Simulation summary

According to rVV10, orthorhombic diantimony triselenide (Pnma) (biaxially strained by -2% in the (010) plane) (remark: doubtful) has an energy relative to the unstrained cell of 3.530 meV/atom. According to MACE-MPA-0 (machine-learned potential), AlTiO3 (R-3, rhombohedral) (biaxially strained by +1% in the (0001) plane, cell otherwise fixed) has an energy relative to the unstrained cell of 2.995 meV/atom and a mean in-plane stress, positive in tension of 4.835 GPa. According to r2SCAN, monoclinic BaHBrCl (Pm) (biaxially strained by -1% in the (001) plane) has an energy relative to the unstrained cell of 0.765 meV/atom and a mean in-plane stress, positive in tension of -0.475 GPa. At the LDA level, B1 magnesium telluride (biaxially strained by +0.5% in the (001) plane) shows an energy relative to the unstrained cell of 0.350 meV/atom and a mean in-plane stress, positive in tension of 0.583 GPa. According to r2SCAN, orthorhombic AgRbCsSb (Ama2) ((001)-plane biaxial strain: +3%, cell clamped out of plane) has an energy relative to the unstrained cell of 8.396 meV/atom and a mean in-plane stress, positive in tension of 1.030 GPa. According to MACE-MPA-0 (machine-learned potential), SnB2TiO6 (R-3) (+0.8% biaxial strain in the (11-20) plane) has an energy relative to the unstrained cell of 0.904 meV/atom and a mean in-plane stress, positive in tension of 1.568 GPa. According to r²SCAN+SOC, BiSbGeO5 (Cm) (+2.4% uniaxial strain along [001], other dimensions held) has an energy relative to the unstrained cell of 3.229 meV/atom and a uniaxial stress, positive in tension of 2.900 GPa. At the GFN1-xTB (tight binding) level, rhombohedral Al$_{2}$Ga$_{5}$SbAs$_{6}$ (R3m) (+3% [11$\bar{2}$0] uniaxial strain) shows an energy relative to the unstrained cell of 4.330 meV/atom and a uniaxial stress, positive in tension of 1.936 GPa. According to GAM, cubic ordered Ge$_{0.5}$Si$_{2.5}$N$_{4}$ (F$\bar{4}$3m) (-0.8% [111] uniaxial strain) has an energy relative to the unstrained cell of 1.298 meV/atom and a uniaxial stress, positive in tension of -5.412 GPa. At the PBEsol level, monoclinic ordered Ga$_{0.5}$Al$_{0.5}$BN$_{2}$ (Cm) (biaxially strained by -0.8% in the (100) plane) shows an energy relative to the unstrained cell of 2.192 meV/atom and a mean in-plane stress, positive in tension of -4.917 GPa. According to r2SCAN, hexagonal lead monotelluride (P6$_{3}$/mmc) (biaxially strained by +2.4% in the (11$\bar{2}$0) plane) has an energy relative to the unstrained cell of 8.555 meV/atom and a mean in-plane stress, positive in tension of 1.616 GPa. According to r2SCAN, tetragonal magnesium boronitride (P4/mmm) (+2.4% strain along the [110] axis, no transverse cell relaxation) has an energy relative to the unstrained cell of 3.380 meV/atom and a uniaxial stress, positive in tension of 4.368 GPa.